Q: What does HSE06 give for GeSiB$_{23}$As$_{23}$ [P3m1]?
A: The theoretical band gap is 1.51 eV.